Simulation summary

formula, case, functional, remark, result
corundum (aluminum(III) oxide), "Si_Al-C_O associate, charge 0, spin 1/2, about C1 symmetry, nucleus: Al with 5 O at 1.87 to 2.05 Å and 1 C at 2.04 Å, 2.04 Å from the atom with the most spin", DD-PBE0 on HSE06 geometries, -, ²⁷Al C_Q -6.17 MHz; site spin magnetisation (Voronoi-cell integration) 0.038 electrons
ethylenediamine-assisted hydrolysis of the Si–O bond in Si(OSiH3)3-OH (SiO2 cluster model) in aqueous solution, "3 additional explicit water molecules, 1 M etchant, associative mechanism", r2SCAN-D4/SMD//B3LYP-D4, this method missed its lab check, free energy of the fourth transition state (Si–O bond breaking with hydrogen transfer) with respect to the isolated reactants at 25 °C 41.5 kJ mol⁻¹; free energy of the product complex with respect to the isolated reactants at 25 °C -4.7 kJ mol⁻¹